- titanium disilicide (Fddd, no. 70), Ag diffusion by exchange with a vacancy, substitutional on the Si site, paired with V_Si, lattice parameters a < b < c: optB86b-vdW on r2SCAN geometries (remark: the same calculation in r2SCAN missed its lab check) Q at fixed vacancy concentration 0.40 eV
- cubic perovskite NbO3Sr, after r2SCAN structural relaxation: r2SCAN + Boltzmann transport with a constant mean free path (remark: this method missed its lab check) nH(295 K) from the magnitude of the mean Hall coefficient 2.02 ×10²² cm⁻³, Hall mobility at 295 K normalized to a 1 nm mean free path 2.09 cm² V⁻¹ s⁻¹
- Cl-terminated Si(001)-(2×1) with rebonded SB steps, reaction GeH4(g) + Cl* → H* + GeH3Cl(g) (exchange with a surface group; the two bonds swap partners) at a surface Si atom that is rebonded to a step, cell cross-section 4.73 nm² parallel to the surface: transition-state theory on ωB97M-V//r2SCAN+rVV10 (remark: not checked against measurements) base-10 logarithm of the rate constant (s⁻¹) at 800 °C, with the adsorbed state as the initial state 4.0
- PF3* on Al/Rh-terminated RhAl(110): rev-vdW-DF2 (remark: this method missed its lab check) binding energy to the surface (negative if bound) -1.74 eV, E_f [HF(g)/PH3(g)/H2(g) reference] -3.14 eV
- α-quartz SiO2 (P3221), Ga on Si's site, charge +1, spin 1, about C1 symmetry, nucleus: O with 1 Si at 1.61 Å and 1 Ga at 1.74 Å, 2.86 Å from the atom with the most spin: PBEsol on HSE06 geometries (remark: HSE06, which gave the structure, may spread the hole too far) ¹⁷O isotropic hyperfine coupling constant -2.76 MHz, ¹⁷O axial hyperfine parameter b with A∥ = a + 2b 7.08 MHz, quadrupolar coupling constant χ of oxygen-17 -4.60 MHz, net unpaired spin inside the atomic Voronoi polyhedron 0.177 electrons
- gaseous MoMe6⁺, doublet, in loosely held pieces, cation of: hexamethylmolybdenum: ωB97X-D3(BJ) Hirshfeld atomic charge of Mo 0.84 e, Hirshfeld spin density on Mo 0.88
- CH2CHO_ads on molybdenum (110): RPBE//rev-vdW-DF2 (remark: the same calculation in rev-vdW-DF2 missed its lab check) E_f [CH4(g)/H2O(g)/H2(g) reference] 1.81 eV
- O3* → O2* + O* on Ni(111): harmonic transition-state theory on r2SCAN+rVV10//rev-vdW-DF2 (remark: the same calculation in rev-vdW-DF2 missed its lab check on barriers; a stray imaginary mode, so a lower structure may lie near; it probably has a faster way to split; no saddle, as the path falls straight to the products) log10 kf(200 °C) in s⁻¹ 5.8, log10 kf(300 °C) in s⁻¹ 6.9, log10 kf(400 °C) in s⁻¹ 7.8
- gas-phase dissociation SiMe3(dmae) → SiMe2(dmae) + CH3, dmae: 2-dimethylaminoethoxo: B2GP-PLYP-D3(BJ)//ωB97X-D3(BJ) (remark: not checked against measurements) 0 K bond dissociation energy 3.84 eV
- gas-phase reaction ZnCl(NEt2) → Zn(NEt2) + Cl: a collision-limit estimate on ωB97M-V//PBE0-D3(BJ) (remark: not checked against measurements) log10 of the upper limit to the high-pressure-limit rate constant (s⁻¹) at 200 °C -33.3, log10 of the upper limit to the high-pressure-limit rate constant (s⁻¹) at 300 °C -24.5, log10 of the upper limit to the high-pressure-limit rate constant (s⁻¹) at 400 °C -18.3
- aqueous-phase deprotonation reaction [Ce(NO3)(H2O)7]²⁺ → [Ce(NO3)(OH)(H2O)6]⁺ + H⁺, ligand, in any protonation state: nitrate: ωB97M-V/SMD//B3LYP-D4 with 12 explicit outer waters (remark: this method missed its lab check; the method's mean absolute error on like measurements is 1.6 log units) pKa (25 °C) 5.1, standard reaction free energy ΔG° at 25 °C 29.0 kJ/mol
- gas-phase silylation reaction HfCl4 + SiH4 → Hf(SiH3)Cl3 + HCl: ωB97M-V//ωB97X-D3(BJ) Eckart tunnelling factor κ at 100 °C for the highest TS 1.1, Eckart tunnelling factor κ at 200 °C for the highest TS 1.1, Eckart tunnelling factor κ at 300 °C for the highest TS 1, Eckart tunnelling factor κ at 400 °C for the highest TS 1
- am-InGaZnO4, Ga atom (neighbours O at 1.82, 1.83, 1.98, 1.98 and 2.15 Å; nearest metal In at 3.03 Å; 2.52 Å from the defect) at interstitial H (charge +1; as a hydroxyl; nearest metals Ga at 2.5 Å, In at 2.7 Å, In at 2.8 Å, Ga at 3.1 Å and In at 3.1 Å): HSE06 on r2SCAN geometries (remark: such values missed their lab check; a learned potential made the glass) ⁷¹Ga quadrupolar coupling constant C_Q -25.2 MHz, electric field gradient asymmetry parameter 0.14
- am-Ga2O3, Ga atom (bonded to 4 O; 3.01 Å from the defect) at an O vacancy holding one H (charge +1; as H on metal; the missing O was bonded to 3 Ga; nearest metals Ga at 1.7 Å, Ga at 1.8 Å, Ga at 2.4 Å, Ga at 3.0 Å and Ga at 3.1 Å): r²SCAN (remark: such values missed their lab check; a learned potential made the glass; includes a lasting rearrangement of the glass) ⁷¹Ga quadrupolar coupling constant C_Q -8.3 MHz, electric field gradient asymmetry parameter 0.76
- bare W(110) slab, reaction [C5H7O2]* + Hf(OtBu)4 → OtBu* + [C5H7O2]Hf(OtBu)3* (Hf(OtBu)4 = tetrakis(tert-butoxo)hafnium) at a full inhibitor layer of acetylacetone (enol) (bound by Hacac → C5H7O2* + ½ H2; 2.7 per nm²), 1.48 nm² periodic slab, gas held at 10 Pa: transition-state theory on rev-vdW-DF2//r2SCAN+rVV10 (remark: not checked against measurements; from a constrained structure, not a true saddle; with estimated vibrations) common logarithm of the forward reaction rate coefficient (per second, from the adsorbed state) at 250 °C -45.1
- Ir(111) slab with a p(2×2) array of O adatoms in threefold fcc positions (¼ monolayer), Cl atom (in Cl4Ta; bonded to Ta, and to Ir of the surface; Cl-Ta 2.56 Å, Cl-surface Ir 2.40 Å; one of 2 alike) of reacted TaCl5 (split into Cl4Ta (on Ir and O) and Cl (on Ir)), areal coverage of 0.98 per square nanometer: r2SCAN on r2SCAN+rVV10 geometries (remark: other products may be lower) Bader atomic charge q(Cl) in the electronic ground state -0.45 e, Q_Bader of Cl (final state, incl. core-hole charge) 0.03 e, increase in the adsorbate's Bader electron population with the core hole (an overestimate of the charge transfer) 0.66, range of initial-state Cl 2p3/2 core-level shifts among like atoms (max − min) 0.29 eV
- organosilicate glass (SiCOH) with CH2 as a quarter of its bridges (modelled as Si32C16O48H32), reaction Si-O + H2 → Si-H + H-O of one molecule with one Si-O bond, at the bond with the lowest transition state found: PBE0-D3(BJ) on r2SCAN+rVV10 geometries (remark: barely checked against measurements; the glass is a bond-switching model; probably about 0.2 eV too low, to judge by coupled cluster on molecules) E_act with respect to the molecule's most favorable state next to the bond 2.27 eV
- V_O defect in the interface region of a-SiO2 on a-InGaZnO4, interface model 2, 0.5 Å from interface 2 on the amorphous SiO2 side: HSE (remark: one site in one model; one charge is only metastable; includes a wider rearrangement of the stack; this method missed its lab check) defect level (+2/+1) above EV of a-InGaZnO4 3.11 eV
- diamond-cubic Ge (Fd-3m), interstitial vanadium (V, which isn't a vacancy), in the lowest form on its migration path: DD-r2SCAN (remark: the same calculation in r2SCAN missed its lab check) lowest diagonal component of the elastic dipole tensor in its principal axes, for charge state +1 and a Fermi level at the valence band edge (positive if it swells the crystal) 4.8 eV, intermediate principal value of the elastic dipole tensor (positive = expansive) for charge state +1, Fermi level at the VBM 6.1 eV, largest eigenvalue of the defect force-dipole tensor at charge +1, with the Fermi level at the valence band edge (positive when the defect expands the lattice) 6.1 eV
- unsupported (-111) nanosheet comprising 5 cationic layers of m-HfO2 (P21/c), ε∥ = +3% (biaxial), no surface passivation: r2SCAN+rVV10 (remark: not checked against measurements) vertical distance from cation layer 1 to cation layer 2, counted from the surface and averaged over the upper and lower faces 3.083 Å, vertical distance from cation layer 2 to cation layer 3, counted from the surface and averaged over the upper and lower faces 3.071 Å
- bare Ru(0001) slab, reaction [C2H5O]* + Ru(dmbd)(CO)3 → [C2H5O]Ru(dmbd)(CO)2* + CO (Ru(dmbd)(CO)3 = tricarbonyl(2,3-dimethylbutadiene)ruthenium) at a full inhibitor layer of ethanol (bound by EtOH → C2H5O* + ½ H2; 5.7 per nm²), cell footprint 1.57 nm²: r2SCAN+rVV10 (remark: not checked against measurements; other bonds change too) reaction energy from the separated reactants to the adsorbed products 0.78 eV
- gas-phase reaction Ru(tmm)(CO)2 + HOSiH2OSiH2OH → RuH(OSiH2OSiH2OH)(tmm)(CO)2, second reactant: a molecular model of a pair of neighbouring silanols; surface modeled: silica; tmm: trimethylenemethane: PBE0-D3(BJ)//ωB97X-D3(BJ) (remark: not checked against measurements; the saddle lies below the product; a proton relay through the neighboring OH wasn't searched, and can be far lower) enthalpy of the singlet transition state relative to the separated reactants at 298 K 66.8 kJ/mol
- amorphous In-Ga-Zn-O (In:Ga:Zn = 3:1:1), O atom (neighbours Zn at 1.89 Å (which has 3 O), Zn at 1.97 Å (4 O), Zn at 2.04 Å (4 O), Zn at 2.12 Å (4 O); 3.14 Å from the defect) at an O vacancy (charge +2; the missing O was bonded to 1 In and 3 Zn; nearest metals Zn at 2.2 Å, Zn at 2.6 Å, In at 2.7 Å, Zn at 2.7 Å and Zn at 3.3 Å): r²SCAN (remark: not checked against measurements; a learned potential made the glass; without the cell's charged background, about 0.2 eV higher per unit of positive charge; with the core hole its sign may differ) initial-state O 1s binding energy relative to the average for oxygen in the defect-free film 0.88 eV, initial-state oxygen 1s core-electron binding energy minus that of the same atom without the defect 0.51 eV
- Ca-substituted wurtzite Al0.75Sc0.25N, 6.25% on cation sites, with 2.08% of N sites vacant to compensate, fully relaxed Al33Sc12Ca3N47 supercell, one special quasi-random structure: LDA (remark: not checked against measurements) lattice parameter a 3.259 Å, c-axis length 4.893 Å
- antipolar o-ZrO2 (Pbca) with 6.25% Y cation substitution compensated by 1.56% vacancies on the O sublattice, Zr30Y2O63 SQS supercell, one configuration, matched to the polar phase's (001) plane at +1% biaxial strain, own lowest-energy orientation: HSE06 on r2SCAN+rVV10 geometries (remark: not checked against measurements) theoretical band gap (counting any defect levels) 4.96 eV
- cadmium substituting for aluminum at the 180-degree domain wall on (10-10) in wurtzite AlN, IDB* zigzag wall, q = -1, 93 Å² of wall per defect: r2SCAN+rVV10 (remark: not checked against measurements; uncorrected for its images' field, which can attract the wall) domain-wall binding energy of the defect (positive = bound) 0.049 eV, magnitude of the energy change of the defect from one domain to the other 0.000 eV
- Co/GaSe monolayer with one upper-face Se monovacancy (one Co atom, no substrate): rev-vdW-DF2 on r2SCAN+rVV10 geometries (remark: not checked against measurements; leaving the opening costs more) through-sheet diffusion barrier from the deepest site 2.62 eV
- Cu-site Al in amorphous Cu50Zr50, averaged over sites: r²SCAN (remark: not checked against measurements; a learned potential made the glass; only 1 site gave a value; sites were chosen for an easy hop of the host's atom) binding energy of the solute–V_Cu pair at neighbouring sites (positive = bound) 0.03 eV
- SrPt2As2 (P4/nmm), r2SCAN structure: r2SCAN + Boltzmann transport with a constant mean free path (remark: not checked against measurements) orbital contribution to the transverse MR ratio (3-axis avg., B·λ = 100 T·nm) 2.3 %, orbital contribution to the transverse MR ratio (3-axis avg., B·λ = 1000 T·nm) 54 %, longitudinal orbital magnetoresistance Δρ/ρ at Bℓ = 100 T nm, averaged over three axes 1.2 %, longitudinal orbital magnetoresistance Δρ/ρ at Bℓ = 1000 T nm, averaged over three axes 16 %
- an isolated pair of neutral Sc and Nb atoms, lowest electronic state found, spin-unrestricted: scalar-relativistic r2SCAN mean-square total spin ⟨S²⟩ at a distance of 0.25 Å 2.45, mean-square total spin ⟨S²⟩ at a distance of 0.3 Å 6.01, mean-square total spin ⟨S²⟩ at a distance of 0.35 Å 6.01, mean-square total spin ⟨S²⟩ at a distance of 0.4 Å 6.01, mean-square total spin ⟨S²⟩ at a distance of 0.45 Å 2.01, mean-square total spin ⟨S²⟩ at a distance of 0.5 Å 0.00
- a-HfO2-coated a-SiO2, Si atom (bonded to 1 H at 1.59 Å and 4 O at 1.64 to 1.81 Å; bonded to the added H; 2.4 Å into the amorphous SiO2 from the interface) at interstitial H (charge -1; 0.9 Å into the amorphous SiO2 from the interface) in a stack: r2SCAN ΔSCF on HSE06 geometries (remark: atoms' shifts narrowly missed their lab check; one small model of the interface; the frozen core made Si's shifts 12% too large in test molecules; not converged with the cell's size) ΔEB(Si 2p) relative to the same atom in the defect-free system -0.33 eV
- bare α-Al2O3(0001), surface O atom (bonded to 3 Al, and to Al of the adsorbate; level with the adsorbate-free surface's top heavy atom; one of 3 alike) beside reacted AlMe3 (split into CH3Al (on O) and 2 × CH3 (on Al)), coverage 0.73 per nm²: r2SCAN ΔSCF on r2SCAN+rVV10 geometries (remark: its lab check passed, but had no case like this; other products may be lower) binding energy Eb of the oxygen 1s level with respect to the vacuum level of the surface without adsorbates (calibrated to one measured line) 536.10 eV, ΔBE(O 1s) vs. the substrate peak 0.76 eV, O 1s core-level shift excluding final-state screening, relative to the same line of the substrate 0.65 eV, final-state relaxation term in BE(O 1s) − BE(substrate O 1s) 0.11 eV